* SiH2N(C(CH3)(NCH3))(CH3)* → Me-amd* + SiH2* on the Co/Si-terminated CoSi2(110) surface, Me-amd: N,N'-dimethylacetamidinate: harmonic transition-state theory on RPBE//rev-vdW-DF2 log10 of the forward rate constant in s⁻¹ at 200 °C 9.9, log10 of the forward rate constant in s⁻¹ at 300 °C 10.5, log10 of the forward rate constant in s⁻¹ at 400 °C 11.0, log10 of the reverse rate constant in s⁻¹ at 300 °C, per site at unit coverages 5.2
* reaction MoH2Cp2* → MoHCp2* + H* on Mo(110) precovered with 11.4 H per nm², slab cell with a surface area of 1.75 nm²: harmonic transition-state theory on optB88-vdW//rev-vdW-DF2 (remark: the same calculation in rev-vdW-DF2 missed its lab check on clean surfaces' barriers; an adsorbate's ring lies on the surface, and has nearly left its metal; an adsorbed state may be short-lived; may be too fast, as any rise to the separated fragments isn't counted) log10 of the forward rate constant in s⁻¹ at 200 °C 12.1, log10 of the forward rate constant in s⁻¹ at 300 °C 12.3, log10 of the forward rate constant in s⁻¹ at 400 °C 12.4
* the reaction MoCl5* → MoCl4* + Cl* on Si-terminated tetragonal MoSi2(112) precovered with 6.5 Cl per nm², 1.24 nm² cell: harmonic transition-state theory on rev-vdW-DF2 (remark: this method missed its lab check on clean surfaces' barriers; the surface itself rearranges; the layer rearranges into a higher form than its reference, and a lower one may exist; an adsorbed state may be short-lived; the barrier may be far too high, as the path may not begin at the reactant's lowest pose; the saddle has no imaginary mode on a rigid slab; may include a further rebuilding of the surface; the saddle is mainly another motion than the bond's breaking; may be too fast, as any rise to the separated fragments isn't counted; further bonds break past the saddle) log10 of the forward rate constant in s⁻¹ at 200 °C -7.3, log10 of the forward rate constant in s⁻¹ at 300 °C -4.3, log10 of the forward rate constant in s⁻¹ at 400 °C -2.2
* (CH3)3CNH2* decomposition to CH3C(CH2)(CH3)NH2* and H* on the (111) face of iridium carrying 3.1 acetylacetonate groups per square nanometer, 1.61 nm² cell, acac: acetylacetonate: harmonic transition-state theory on optB88-vdW//rev-vdW-DF2 (remark: the same calculation in rev-vdW-DF2 missed its lab check on clean surfaces' barriers; the layer rearranges into a higher form than its reference, and a lower one may exist; the layer has a lower arrangement that the search missed; the search may have missed a lower arrangement of the layer; may be too fast, as any rise to the separated fragments isn't counted) log10 of the forward rate constant in s⁻¹ at 200 °C 5.8, log10 of the forward rate constant in s⁻¹ at 300 °C 7.0, log10 of the forward rate constant in s⁻¹ at 400 °C 7.9
* the reaction RuCl2(CO)3* → RuCl2(CO)2* + CO* on Ru(0001) precovered with 3.9 C2H5 per nm², 1.02 nm² cell: harmonic transition-state theory on r2SCAN+rVV10//rev-vdW-DF2 (remark: the same calculation in rev-vdW-DF2 missed its lab check on clean surfaces' barriers; may be too fast, as any rise to the separated fragments isn't counted) log10 of the forward rate constant in s⁻¹ at 200 °C 8.9, log10 of the forward rate constant in s⁻¹ at 300 °C 9.5, log10 of the forward rate constant in s⁻¹ at 400 °C 10.0, log10 of the probability of reaction per impinging gas molecule at 300 °C, provided the layer does not block it 0.0
* c-[C(CHC)CH(O)CHCCH]* → CHCCHCH(O)CCHC* on Rh(100): harmonic transition-state theory on optB88-vdW//rev-vdW-DF2 (remark: the same calculation in rev-vdW-DF2 missed its lab check on barriers) log10 of the forward rate constant in s⁻¹ at 200 °C 5.2, log10 of the forward rate constant in s⁻¹ at 300 °C 6.6, log10 of the forward rate constant in s⁻¹ at 400 °C 7.6, lg(k_rev/s⁻¹) at 300 °C 2.1
* reaction Al(dmap)(CH3)* → Al(CH3)* + dmap* on Al/Cu-terminated θ-CuAl2(101), dmap: 1-dimethylamino-2-propoxide: harmonic transition-state theory on optB88-vdW//rev-vdW-DF2 (remark: the same calculation in rev-vdW-DF2 missed its lab check on barriers) log10 of the forward rate constant in s⁻¹ at 200 °C -1.1, log10 of the forward rate constant in s⁻¹ at 300 °C 1.5, log10 of the forward rate constant in s⁻¹ at 400 °C 3.3, log10 of the reverse rate constant in s⁻¹ at 300 °C, per site at unit coverages 5.1
* *CH2CCHC → *CH2C + *CHC on the Al-terminated (10-11) facet of Ni2Al3: harmonic transition-state theory on rev-vdW-DF2 (remark: this method missed its lab check on barriers) log10 of the forward rate constant in s⁻¹ at 200 °C -3.7, log10 of the forward rate constant in s⁻¹ at 300 °C -0.7, log10 of the forward rate constant in s⁻¹ at 400 °C 1.4, log10 of the reverse rate constant in s⁻¹ at 300 °C, per site at unit coverages 0.0
* the reaction Si3H8* → SiH3SiH2* + SiH3* on Si-terminated Mo3Si(110) precovered with 3.7 N(CH3)2 per nm², 1.35 nm² cell: harmonic transition-state theory on optB88-vdW//rev-vdW-DF2 (remark: the same calculation in rev-vdW-DF2 missed its lab check on clean surfaces' barriers; the layer rearranges into a higher form than its reference, and a lower one may exist; an adsorbate has partly split; the search may have missed a lower arrangement of the layer) log10 of the forward rate constant in s⁻¹ at 200 °C 9.8, log10 of the forward rate constant in s⁻¹ at 300 °C 10.3, log10 of the forward rate constant in s⁻¹ at 400 °C 10.6, log10 of the reverse rate constant in s⁻¹ at 300 °C, per site at unit coverages 5.4
* reaction Pt(CH3)2(cod)* + O* → Pt(CH3)2* + cyclo[CH(O)CH2CH2CHCHCH2CH2CH]* on Pt(111), cod: 1,5-cyclooctadiene: harmonic transition-state theory on rev-vdW-DF2 (remark: this method missed its lab check on barriers; only an estimate, as no saddle converged) log10 of the forward rate constant in site⁻¹ s⁻¹ at 200 °C and unit coverages -0.8, log10 of the forward rate constant in site⁻¹ s⁻¹ at 300 °C and unit coverages 2.1, log10 of the forward rate constant in site⁻¹ s⁻¹ at 400 °C and unit coverages 4.1, log10 of the reverse rate constant in s⁻¹ at 300 °C, per site at unit coverages -1.9
* bond scission in CH4* yielding CH3* + H* on Si-terminated NbSi2(10-12) after adsorption of an additional 15.6 Si atoms nm⁻², slab cell with a surface area of 1.53 nm²: harmonic transition-state theory on r2SCAN+rVV10//rev-vdW-DF2 (remark: the same calculation in rev-vdW-DF2 missed its lab check on clean surfaces' barriers; an adsorbed state may be short-lived; the layer has a lower arrangement that the search missed; the layer is metastable; may be too fast, as any rise to the separated fragments isn't counted) log10 of the forward rate constant in s⁻¹ at 200 °C -8.8, log10 of the forward rate constant in s⁻¹ at 300 °C -5.5, log10 of the forward rate constant in s⁻¹ at 400 °C -3.2
* reaction Ni(dmap)2* → Ni(CH3N(CH3)CH2C(CH3)O)(dmap)* + H* on Ni/Si-terminated NiSi(010) (axes b < a < c), dmap: 1-dimethylamino-2-propoxide: harmonic transition-state theory on r2SCAN+rVV10//rev-vdW-DF2 (remark: the same calculation in rev-vdW-DF2 missed its lab check on barriers; a much lower path may exist) log10 of the forward rate constant in s⁻¹ at 200 °C -0.9, log10 of the forward rate constant in s⁻¹ at 300 °C 1.6, log10 of the forward rate constant in s⁻¹ at 400 °C 3.4, log10 of the reverse rate constant in s⁻¹ at 300 °C, per site at unit coverages -1.9, log10 of the fraction of gas-phase collisions with the surface that lead to reaction at 300 °C 0.0
* reaction AlI* → Al* + I* on Al-terminated D023-ZrAl3(110): harmonic transition-state theory on optB88-vdW//rev-vdW-DF2 (remark: the same calculation in rev-vdW-DF2 missed its lab check on barriers) log10 of the forward rate constant in s⁻¹ at 200 °C 10.4, log10 of the forward rate constant in s⁻¹ at 300 °C 10.8, log10 of the forward rate constant in s⁻¹ at 400 °C 11.0, log10 of the reverse rate constant in s⁻¹ at 300 °C, per site at unit coverages 7.0, log10 of the fraction of gas-phase collisions with the surface that lead to reaction at 300 °C 0.0
* the reaction CH2C(CH)CH* → CH2CCH* + CH* on Al/Ru-terminated RuAl(110): harmonic transition-state theory on rev-vdW-DF2 (remark: this method missed its lab check on barriers) log10 of the forward rate constant in s⁻¹ at 200 °C 10.7, log10 of the forward rate constant in s⁻¹ at 300 °C 11.2, log10 of the forward rate constant in s⁻¹ at 400 °C 11.5, log10 of the reverse rate constant in s⁻¹ at 300 °C, per site at unit coverages 3.7
* cleavage of CF3C(O)CHC(CF)O* into CF2C(O)CHC(CF)O* and F* on Al/Cu-terminated η2-CuAl(001) (setting with b shortest and a longest): harmonic transition-state theory on r2SCAN+rVV10//rev-vdW-DF2 (remark: the same calculation in rev-vdW-DF2 missed its lab check on barriers) log10 of the forward rate constant in s⁻¹ at 200 °C 10.2, log10 of the forward rate constant in s⁻¹ at 300 °C 10.6, log10 of the forward rate constant in s⁻¹ at 400 °C 10.9, log10 of the reverse rate constant in s⁻¹ at 300 °C, per site at unit coverages -3.4